Calculated properties

Q: What does HSE06 hybrid DFT give for Er on the Mo site (Er_Mo) in 3R-molybdenum disulphide?
A: The distance from the Er atom to its nearest neighbour, S (charge -1) is 2.58 Å, the displacement of the Er atom from the lattice site (charge -1) is 0.01 Å, the distance from the Er atom to its nearest neighbour, S (charge -2) is 2.58 Å, the displacement of the Er atom from the lattice site (charge -2) is 0.01 Å, the distance from the Er atom to its nearest neighbour, S (charge -3) is 2.58 Å and the displacement of the Er atom from the lattice site (charge -3) is 0.02 Å.

Q: What does DD-RSH-CAM give for Er on the Zn site (Er_Zn) in ordered ZnSe0.25S0.75 [P-43m] (an ordered alloy)?
A: The distance from the Er atom to its nearest neighbour, S (charge +1) is 2.56 Å, the displacement of the Er atom from the lattice site (charge +1) is 0.06 Å, the distance from the Er atom to its nearest neighbour, S (charge -1) is 2.56 Å and the displacement of the Er atom from the lattice site (charge -1) is 0.26 Å.